Computed values

tetragonal (P42/nmc) Hf0.5Zr0.5O2 with Ga on 6.25% of the cation sites and F on 3.12% of the anion sites, stress-free, one quasi-random Hf15Zr15Ga2O62F2 cell / DFT (PBEsol) (remark: not checked against measurements) / shortest pseudocubic lattice parameter: 5.061 Å / pseudocubic lattice parameter b_pc, with a_pc ≤ b_pc ≤ c_pc: 5.063 Å / longest pseudocubic lattice parameter: 5.190 Å
(Ba, Nb)-codoped t-ZrO2 (P42/nmc) with dopants on 3.12% and 6.25% of cation sites, respectively, no applied stress, one SQS realization with cell contents Zr29Nb2BaO64 / DFT-LDA (remark: not checked against measurements) / shortest pseudocubic lattice parameter: 5.060 Å / pseudocubic lattice parameter b_pc, with a_pc ≤ b_pc ≤ c_pc: 5.060 Å / longest pseudocubic lattice parameter: 5.131 Å
monoclinic (P21/c) ZrO2 with Gd on 12.5% of the cation sites and compensating vacancies on 3.12% of the O sites, clamped to the polar phase's (001) plane at 0% biaxial strain, in its own lowest orientation, one quasi-random Zr28Gd4O62 cell / r2SCAN meta-GGA (remark: not checked against measurements) / shortest pseudocubic lattice parameter: 5.122 Å / pseudocubic lattice parameter b_pc, with a_pc ≤ b_pc ≤ c_pc: 5.309 Å / longest pseudocubic lattice parameter: 5.353 Å
polar orthorhombic Hf0.5Zr0.5O2 (space group 29) with cation-site Sc at 6.25% and compensating O vacancies on 1.56% of the O sublattice, on a (001) polar-phase template at +2% epitaxial strain, in its own energetically favored orientation, one Hf15Zr15Sc2O63 quasirandom configuration / r²SCAN+rVV10 (remark: not checked against measurements) / shortest pseudocubic lattice parameter: 4.981 Å / pseudocubic lattice parameter b_pc, with a_pc ≤ b_pc ≤ c_pc: 5.141 Å / longest pseudocubic lattice parameter: 5.346 Å